Computed values

Formula & Symmetry & System & Method & Remark & Result \\
\hline
MoWS$_2$Se$_2$ & P$\bar{6}$m2 & - & PBE+D3(BJ) & - & C$_{13}$ 12.17 GPa; C$_{33}$ 68.08 GPa; C$_{44}$ 23.03 GPa \\
SnPbBa$_2$O$_6$ & C2/m & - & DFT (PBE) & - & atomic volume 15.6 Å^3/atom \\
Al$_2$GaScO$_6$ & R3 & ε$_{biax}$ = +1.2% in the (10$\bar{1}$0) plane & DFT (LDA) & - & calculated band gap 4.52 eV \\
tetragonal bismuth oxybromide & P4/nmm & - & PBE+D3(BJ) & without LO-TO splitting & top zone-centre optical mode 452 cm-1 \\
Pt$_6$ZrCaB & P4mm & - & PET-OMat-S (machine-learned potential) & - & atomic volume 16.3 Å^3/atom \\
MgHg3O4 & P3m1 & - & DFT (PBE) & - & atomic volume 16.7 Å^3/atom \\
ordered AlAs$_{0.5}$Sb$_{0.5}$ & P$\bar{4}$m2 & - & MACE-MPA-0 (machine-learned potential) & - & E$_{form}$ -0.29 eV atom⁻¹ \\
lanthanum monosulfide & Fm$\bar{3}$m & in the LaSe lattice & DFT (PBEsol) & - & avg. NN distance r$_{NN}$ 3.009 Å; ⟨d$_{NN}$⟩ (S site, 6-fold coordination) 3.009 Å \\
InAlSb2 & P3m1 & - & DFT (PBEsol) & - & effective mass of electrons 0.04 m₀ \\
AlB$_5$P$_6$ & P$\bar{6}$2m & pressurized to 2 GPa & PBE+D4 & doubtful & near-Fermi-level density of states (DOS, window half-width ≈ 0.4 eV) 0.082 states/eV per atom \\
SnCdCu$_2$O$_4$ & C2/m & under biaxial strain of +1.5% in the (001) plane, other dimensions fixed & DFT (r2SCAN) & - & ΔE vs. the undeformed cell 6.163 meV per atom; average in-plane stress (σ$_{xx}$ + σ$_{yy}$)/2 (tensile > 0) 4.869 GPa \\
NiCaSi$_2$O$_6$ clinopyroxene & - & - & DFT (r2SCAN) & doubtful: it includes the strain energy of another functional's geometry & E$_{form}$ -2.81 eV atom⁻¹ \\
PbIn$_2$P$_2$ & Cmcm & +1.6% [100] uniaxial strain & PET-OMat-S (machine-learned potential) & - & ΔE vs. the undeformed cell 1.513 meV per atom; uniaxial stress (+ tensile, − compressive) 1.172 GPa \\
BeZn3Te4 & Cm & Cm order with 46% unlike pairs & MACE-MPA-0 (machine-learned potential) & - & E$_{form}$ -0.46 eV atom⁻¹ \\
InGaS2 & - & sheet, +2% biaxial strain in its plane & DFT (LDA) & - & effective mass of electrons 0.20 m₀ \\
Co$_6$FeMn & P4/mmm & -0.8% [110] uniaxial strain & DFT (LDA) & - & ⟨ε$_⊥$⟩ 0.188 % \\